rupture of the Si–H bond in SiH3-H by hydrolysis in aqueous medium with NH3 as promoter, associative pathway, 3 additional explicit waters, etchant concentration 1 mol/L
functional: DLPNO-CCSD(T)/CBS//B3LYP-D4 plus ωB97M-V/SMD solvation
remark: this method missed its lab check; no saddle was found, so a constrained structure stands in for it
Gibbs energy of the second transition state relative to the separated reactants (Si-H breaks, 25 °C): 109.7 kJ/mol

reaction TiCpCl3* + Si* → TiCpCl2* + SiCl* on Si/Ti-terminated C54-TiSi2(131) (axes a < b < c)
functional: optB88-vdW//rev-vdW-DF2
remark: this method puts whole depositions too far uphill
reaction energy (each species adsorbed separately): -0.46 eV

a-Ga-Zn-O (cation ratio Ga:Zn = 1:5), Zn atom (with a share of the trapped electrons; neighbours O at 1.92, 1.97 and 2.11 Å; nearest metal Zn at 2.38 Å; 1.75 Å from the defect) at an O vacancy (charge 0; the missing O was bonded to 4 Zn; nearest metals Zn at 1.6 Å, Zn at 1.7 Å, Zn at 1.9 Å, Zn at 2.4 Å and Zn at 3.1 Å)
functional: r2SCAN meta-GGA
remark: such values missed their lab check; a learned potential made the glass
quadrupole coupling C_Q of ⁶⁷Zn: 20.1 MHz
field-gradient asymmetry η: 0.22

reaction Rh(C2H4)2(acac)* → Rh(CH3C(O)CHC(CH2)O)(C2H4)2* + H* on Rh(111) precovered with 11.4 Al per nm², 1.57 nm² cell, acac: acetylacetonate
functional: harmonic transition-state theory on r2SCAN+rVV10//rev-vdW-DF2
remark: the same calculation in rev-vdW-DF2 missed its lab check on clean surfaces' barriers; the layer has a lower arrangement that the search missed; the barrier may be far too high, as the path may not begin at the reactant's lowest pose; the surface itself rearranges; the search may have missed a lower arrangement of the layer; the slab's lower magnetic state isn't used; may be too fast, as any rise to the separated fragments isn't counted
log10 of the reaction probability per collision from the gas (300 °C): 0.0